{"formula": "LaMoN3", "sg": "C2/c", "xc": "DFT (r2SCAN)", "mean Bader basin volume (La) [Å³]": 19.4, "mean Bader basin volume (Mo) [Å³]": 12.2, "mean Bader basin volume (N) [Å³]": 16.7}